DFT results

Task: estimate the PET-OMat-S (machine-learned potential) result for ordered Sc0.25Ga0.5Al0.25N (space group P-42m).
Answer: cell volume per atom 12.2 A^3/atom

Q: What does MACE-MPA-0 (machine-learned potential) give for Al8BaEu (space group Cmmm)?
A: The formation energy is -0.25 eV/atom.

Q: What does PBE give for O6Pb2SbTa (space group Fm-3m)?
A: The ρ is 8.833 g/cm3, the average nearest-neighbor distance is 2.223 Å, the a is 8.488 Å and the avg. NN distance at the Sb site (6 neighbors) is 2.248 Å.

Task: estimate the PBE result for Ca2FeO6Ta (space group P4/mmm).
Answer: ρ 5.576 g/cm3, average nearest-neighbor distance 2.083 Å, a 3.917 Å, lattice parameter c 8.016 Å and avg. NN distance at the Ta site (6 neighbors) 1.964 Å

Q: What does MS2 give for Li2NbBiO6 (space group R-3)?
A: The directionally averaged hole effective mass (harmonic mean) is 1.950 mₑ.

Task: estimate the HSE06@PBE result for Cd2SeS (space group Ima2).
Answer: computed band-gap energy 1.47 eV

Q: What does PBEsol give for AsSbZn3 (space group Pm-3m) (remark: without LO-TO splitting)?
A: The maximum zone-center phonon frequency (no LO-TO splitting) is 299 cm^-1.

Task: estimate the PBE+D3(BJ) result for IPW (space group P-6m2).
Answer: N(E) within ~0.2 eV of EF 0.550 states/eV per atom

Q: What does PBE give for Sc2AlN3 (space group I4/mmm) (+3% uniaxial strain along [110])?
A: The min. optical phonon freq. at Γ (imag. as negative) is -175.6 cm^-1.

Q: What does vdW-DF-cx give for Cu2LuTl (space group Fm-3m)?
A: The computed band-gap energy is 0.00 eV.

Task: estimate the PBEsol result for ordered In0.5GaAl0.5O3 (space group R3) (uniaxial strain ∥ [1-100]: +3%).
Answer: lattice parameter c 13.56 Å, ρ 6.100 g/cm3, average nearest-neighbor distance 1.936 Å, minimum first-shell distance around In 2.080 Å, maximum first-shell bond length around indium 2.316 Å and average lateral strain -0.909 %

Q: What does MACE-MPA-0 (machine-learned potential) give for NbMoSe3Te (space group P3m1) (remark: doubtful: it includes the strain energy of another functional's geometry)?
A: The formation energy is -0.62 eV/atom.

Task: estimate the HSE06 result for CdPbTe2 (space group P3m1) (P = 1.5 GPa).
Answer: computed min. direct gap 1.781 eV

Q: What does MACE-MPA-0 (machine-learned potential) give for Cd3S2Se (space group P-3m1)?
A: The cell volume per atom is 21.8 A^3/atom.

Q: What does r²SCAN give for ZrCu (space group P-6m2)?
A: The formation energy is 0.21 eV/atom.

Q: What does rev-vdW-DF2 give for BaO2Sn (space group Pma2)?
A: The formation energy is -2.13 eV/atom.